Simulation summary

## Na2CsOCl in P4/mbm, #127
MACE-MPA-0 (machine-learned potential) results
average volume per atom: 25.7 Å^3/atom

## ordered SrMg0.5Hg1.5 in Cm, #8
DFT-HSE06 results
average volume per atom: 29.2 Å^3/atom

## IrPd5Si3 in I-4m2
BEEF-vdW results
average volume per atom: 15.7 Å^3/atom

## AgCs3Ge4 in Pmmn, #59
DFT (LDA) results
average volume per atom: 33.1 Å^3/atom

## PbRuLa in P4/nmm, #129
DFT-PBEsol results
average volume per atom: 25.2 Å^3/atom

## SnLi4S4 in I-42m, #121
DFT-HSE06 results
average volume per atom: 21.8 Å^3/atom

## Zn3Hg3Se4Te2 in P3m1, #156
DFT-PBEsol results
average volume per atom: 27.5 Å^3/atom

## Co3Fe2 in R-3m, #166
DFT-r2SCAN results
average volume per atom: 11.3 Å^3/atom

## Y4SiGeS2 in Cmmm, #65
PET-OMat-S (machine-learned potential) results
average volume per atom: 23.2 Å^3/atom

## PtSnHfS6 in P3m1, #156
r²SCAN+D3(BJ) results
average volume per atom: 21.3 Å^3/atom

## GaIn7Sb5As3 in P3m1, #156, external pressure of 8 GPa
DFT-r2SCAN results
average volume per atom: 28.2 Å^3/atom

## GdCaSeS in P4mm, #99
DFT-PBEsol results
remark: not the ground state
average volume per atom: 22.9 Å^3/atom

## NiIr2Ge2 in P4/mbm, at 5 GPa
PET-OMat-S (machine-learned potential) results
average volume per atom: 14.4 Å^3/atom

## Zr2HfBa3As6 in C2/m, #12
r²SCAN+SOC results
average volume per atom: 26.9 Å^3/atom

## RuHf7 in I4/mmm, #139
DFT (LDA) results
average volume per atom: 19.4 Å^3/atom

## Mn2CrI6 in C2/m, #12, -0.5% (001) biaxial strain
BEEF-vdW results
average volume per atom: 36.9 Å^3/atom